First-principles data

Formula	Symmetry	Theory	Result
Hf₅ZnSb₃ (0001) surface	P6₃/mcm, hexagonal	r2SCAN+rVV10	γ_surf 1.81 J/m²
Hf₂SiSe₂	R3̄m, rhombohedral	r2SCAN+rVV10	atomic volume 22.4 Å3/atom